Task: estimate the MACE-MPA-0 (machine-learned potential) result for the lanthanum iridium nickel arsenide La<sub>2</sub>Ir<sub>3</sub>NiAs<sub>4</sub> (P-4m2).
Answer: formation energy -0.80 eV/atom

Q: What does r2SCAN+rVV10 give for a 2D slab of tin zinc sulfide SnZnS<sub>2</sub>?
A: The formation energy is -0.55 eV/atom.

Q: What does DFT (PBEsol) give for Cu2AlB2 (Cmmm)?
A: The formation energy is 0.18 eV/atom.

Q: What does DFT (PBEsol) give for the strontium magnesium arsenide SrMg<sub>2</sub>As<sub>2</sub> (I4/mmm)?
A: The formation energy is -0.85 eV/atom.

Q: What does SCAN+rVV10 give for Zn2STe (I-42d) (remark: doubtful: it includes the strain energy of another functional's geometry)?
A: The formation energy is -0.67 eV/atom.

Task: estimate the PET-OMat-S (machine-learned potential) result for Fe<sub>2</sub>CoAl<sub>4</sub> intermetallic (I4/mmm).
Answer: formation energy -0.37 eV/atom

Q: What does MS-PBEl give for In2Ag2SeSTe2 (#160) (superlattice with 1/1 periodicity) (remark: doubtful: it includes the strain energy of another functional's geometry)?
A: The formation energy is -0.23 eV/atom.

Task: estimate the hybrid DFT (HSE06) result for the tantalum iron phosphide Ta<sub>4</sub>FeP (P4/mcc) (remark: doubtful: it includes the strain energy of another functional's geometry).
Answer: formation energy -0.27 eV/atom

Task: estimate the PET-OMat-S (machine-learned potential) result for the nickel tin bismuth antimonide Ni<sub>4</sub>SnBiSb<sub>2</sub> (Pmm2) (1 + 1 superlattice).
Answer: formation energy -0.08 eV/atom

Q: What does DFT (r2SCAN) give for ZnHgAs<sub>2</sub>P<sub>2</sub> (R3m) (1 + 1 superlattice) (remark: doubtful: it includes the strain energy of another functional's geometry)?
A: The formation energy is 0.21 eV/atom.

Q: What does DFT (PBEsol) give for TaNbCr2C2 (P3m1)?
A: The formation energy is -0.30 eV/atom.

Task: estimate the DFT (PBEsol) result for Sc<sub>4</sub>AuCu<sub>2</sub>Cd intermetallic (R-3m).
Answer: formation energy -0.40 eV/atom

Q: What does rMS-RPBEl give for the vanadium iron silicide VFe<sub>2</sub>Si (F-43m) (remark: doubtful: it includes the strain energy of another functional's geometry)?
A: The formation energy is -0.32 eV/atom.

Q: What does TM give for V<sub>2</sub>Rh intermetallic (C2/m) (remark: doubtful: it includes the strain energy of another functional's geometry)?
A: The formation energy is -0.26 eV/atom.

Task: estimate the rSCAN result for the palladium copper selenide PdCuSe<sub>4</sub> (P2/m) (remark: doubtful: it includes the strain energy of another functional's geometry).
Answer: formation energy -0.19 eV/atom

Q: What does DFT (r2SCAN) give for Ca<sub>2</sub>AgMg intermetallic (P2<sub>1</sub>/m)?
A: The formation energy is -0.17 eV/atom.

Task: estimate the DFT (PBEsol) result for Mo<sub>2</sub>NiPt intermetallic (Pmm2) (3 + 3 superlattice).
Answer: formation energy -0.17 eV/atom

Q: What does DFT (LDA) give for the cadmium titanium carbide CdTi<sub>2</sub>C (R-3m)?
A: The formation energy is -0.68 eV/atom.

Task: estimate the r2SCAN+rVV10 result for Ti<sub>6</sub>SnPb intermetallic (P-3) (3 + 3 superlattice).
Answer: formation energy -0.25 eV/atom

Task: estimate the RPA@r2SCAN result for the titanium nickel silicide TiNi<sub>2</sub>Si<sub>2</sub> (I4/mmm).
Answer: formation energy -0.54 eV/atom

Q: What does PET-OMAD-S (machine-learned potential) give for Al2SeS (Cmme) (2 + 2 superlattice)?
A: The formation energy is -0.67 eV/atom.

Task: estimate the MS-PBEl result for FeB-type ZrGe (remark: doubtful: it includes the strain energy of another functional's geometry).
Answer: formation energy -0.90 eV/atom

Q: What does RPA@r2SCAN give for Pd2AlCu (P4/mmm) (1 + 1 superlattice)?
A: The formation energy is -0.65 eV/atom.

Task: estimate the DFT (r2SCAN) result for YLu intermetallic (P-6m2) (1 + 1 superlattice).
Answer: formation energy 0.01 eV/atom

Task: estimate the MS1 result for Ag<sub>2</sub>SnAsSe<sub>4</sub> (P1) (remark: doubtful: it includes the strain energy of another functional's geometry).
Answer: formation energy -0.12 eV/atom

Q: What does MACE-MPA-0 (machine-learned potential) give for CrFeIrPt intermetallic (Pmm2) (1 + 1 superlattice) (remark: not the ground state)?
A: The formation energy is -0.17 eV/atom.

Q: What does PET-MAD-S 1.6 (machine-learned potential) give for the calcium silver germanide CaAg<sub>2</sub>Ge<sub>2</sub> (I4/mmm)?
A: The formation energy is -0.32 eV/atom.

Q: What does hybrid DFT (HSE06) give for ZrTl<sub>3</sub>Cd<sub>3</sub> intermetallic (R-3m) (1 + 1 superlattice)?
A: The formation energy is -0.03 eV/atom.

Task: estimate the AM05 result for BaAu<sub>3</sub>Ga intermetallic (I4mm) (remark: doubtful: it includes the strain energy of another functional's geometry).
Answer: formation energy -0.48 eV/atom

Task: estimate the DFT (PBEsol) result for LaYZn2As2O2 (P21/m) (superlattice with 2/2 periodicity).
Answer: formation energy -1.90 eV/atom

Q: What does hybrid DFT (HSE06) give for VCrN (P31m) (1 + 1 superlattice)?
A: The formation energy is -0.33 eV/atom.

Task: estimate the DFT (r2SCAN) result for the barium copper arsenide BaCuAs (Cmcm).
Answer: formation energy -0.89 eV/atom